First-principles data

DFT-r2SCAN gives TbBS3 (Pna21) (at T = 300 K) a lattice thermal conductivity along the a axis of 2.2 W/(m K), a lattice thermal conductivity along the b axis of 1.7 W/(m K) and a phonon thermal conductivity parallel to c of 2.1 W/(m K).
DFT-r2SCAN gives BaY2Si2O7F2 (P-1) (at T = 600 K) a phonon thermal conductivity (κph) of 1.8 W/(m K), a kL (no isotope scattering) of 1.8 W/(m K), a lattice thermal conductivity at a grain size of 100 nm of 1.6 W/(m K), a phononic thermal diffusivity of 0.65 mm²/s, a ρc_v of 2.80 MJ/(m³ K) and an anharmonic linewidth/frequency (heat-capacity-weighted, %) of 4.2.
DFT-r2SCAN gives Ba2PtTiO6 (Fm-3m) (at T = 600 K) a phonon thermal conductivity (κph) of 3.7 W/(m K), a kL (no isotope scattering) of 3.8 W/(m K), a lattice thermal conductivity at a grain size of 100 nm of 3.0 W/(m K), a phononic thermal diffusivity of 1.2 mm²/s, a ρc_v of 3.03 MJ/(m³ K) and an anharmonic linewidth/frequency (heat-capacity-weighted, %) of 5.0.
DFT-r2SCAN gives Hf2ZrPd4Sb4 (I-42m) (at T = 600 K) a phonon thermal conductivity (κph) of 3.5 W/(m K), a kL (no isotope scattering) of 3.5 W/(m K), a lattice thermal conductivity at a grain size of 100 nm of 2.3 W/(m K), a phononic thermal diffusivity of 2.0 mm²/s, a ρc_v of 1.80 MJ/(m³ K) and an anharmonic linewidth/frequency (heat-capacity-weighted, %) of 1.3.